a-HfO₂ (6.7 OH/nm²), reaction Hf(NMe2)4 → HfC8H24N4(H)* (in which the surface's O-H bond parts, with what it took from the surface in brackets; Hf(NMe2)4 = tetrakis(dimethylamido)hafnium) at a full inhibitor layer of benzoic acid (bound by PhCOOH + OH* → C7H5O2* + H2O; 5.0 per nm²), 1.19 nm² cell, gas at 10 Pa by transition-state theory on HSE06-D3(BJ)//r²SCAN+rVV10 (remark: not checked against measurements; a surface atom is drawn up, over an unknown barrier; from a constrained structure, not a true saddle; one patch of a glass that a learned potential made; with estimated vibrations) => Arrhenius activation energy of the reaction from the adsorbed state (250 °C) 4.13 eV, log10 of the rate constant of the reaction from the adsorbed state in s⁻¹ (250 °C) -29.9, log10 of the reaction probability per collision (250 °C) -42.4